Simulation summary

DFT (r2SCAN) gives triclinic ordered Hf₀.₅Ti₀.₅O₂ (#1) an energy separation between the two highest valence bands of 0.04 eV.
r2SCAN+rVV10 predicts that monoclinic Pb₂Cs₂TeS₂ (#12) has a distance between the nearest lead and sulfur atoms of 2.64 angstrom, a distance between the nearest lead and tellurium atoms of 3.12 angstrom and a distance between the nearest cesium and sulfur atoms of 3.65 angstrom.
hybrid DFT (HSE06) gives orthorhombic K₂GeAs₂ (#72) a calculated energy band gap of 1.57 eV.
DFT (r2SCAN) predicts that Zr3Sb (I-4) has a worst-axis resistivity scaling figure of merit ρ0 × λ of 56.6 ×10⁻¹⁶ Ω m².
r2SCAN+rVV10 gives triclinic C₁₈H₁₁ClN₂S (#2) a mean atomic volume of 10.8 Å^3/atom.
DFT (r2SCAN) predicts that monoclinic RhY₆S₅ (#12) has an average QTAIM charge of Y of 1.75 e, an average QTAIM charge of Rh of -2.35 e and an average QTAIM charge of S of -1.63 e.
hybrid DFT (HSE06) predicts that triclinic C₅H₆F₆O₂ (#1) has a calculated lowest direct bandgap of 7.76 eV and a calculated band gap with SOC of 7.71 eV.
DFT (r2SCAN) gives tetragonal SnInPt₆ (#123) an optical reflectivity R at 450 nm of 60 %, an optical reflectivity R at 550 nm of 66 %, an optical reflectivity R at 633 nm of 64 % and an optical reflectivity R at 650 nm of 64 %.